Computed values

Crystal & Space group & System & Method & Remark & Result \\
\hline
rhombohedral SrLaPS(11-20) surface & R3m, #160 & terminated by SrLaPS over SrLaPS, from the bulk band edges & hybrid DFT (HSE06) & - & electron affinity 2.79 eV \\
monoclinic Cu3AsSe2S2(101) surface & C2, #5 & terminated by Cu3AsSe2S2 over Cu3AsSe2S2 & DFT (r2SCAN) & - & tensile surface stress averaged over directions 0.5 N/m \\
tetragonal La3Ti2O7(102) surface & I4/mmm, #139 & terminated by TiO2 over La & DFT (r2SCAN) & - & moment within spheres of topmost atoms (Ti) 0.05 μB \\
tetragonal GaAlP2(001) surface & P-4m2, #115 & terminated by half a plane of Ga over P, from the bulk band edges & hybrid DFT (HSE06) & - & ionization potential 5.57 eV \\
CsCl-type RhGa(111) surface & - & terminated by half a plane of Ga over Rh & DFT (r2SCAN) & - & work function 4.43 eV \\
V3GeC & Cmcm & dilute Y solute & DFT (r2SCAN) & it replaces V; with a chemical potential of -0.37 eV for the replaced atom & heat of solution from its element 1.55 eV \\
monoclinic BaGa2Si2O8(11-1) surface & C2/c, #15 & terminated by O over GaSi, 2 O and 4 O, from the bulk band edges & DFT (r2SCAN) & - & electron affinity 2.25 eV \\
B33 HfPt(010) surface & Cmcm, #63 & terminated by Pt over Hf & DFT (r2SCAN) & - & tensile surface stress averaged over directions 0.9 N/m \\